Computed values

compound & space group & case & theory & remark & result & lab value \\
\hline
Janus SSeSn & - & two-dimensional crystal, 2 layers & PBEsol+D3(BJ)+SOC & doubtful & electron affinity 5.60 eV & - \\
S$_4$TaW & P$\bar{6}$m2, no. 187 & neutral W monovacancy, 24-atom cell, from the pure elements & PET-MAD-S 1.6 (machine-learned potential) & doubtful: it includes the strain energy of another functional's geometry & formation enthalpy 5.59 eV & - \\
Nb2Ti2CN3 & Cmmm & neutral Ti vacancy, 32-atom cell, from the pure elements & DFT-PBEsol & - & formation enthalpy 3.65 eV & - \\
GaP & - & (110) surface, 3.8 Å film & PBE+D3(BJ) & doubtful: it includes the strain energy of another functional's geometry & E$_{surf}$ 0.88 J/m² & surface energy = 1.5 J/m² (single crystal, (110) face, indentation bend fracture) \\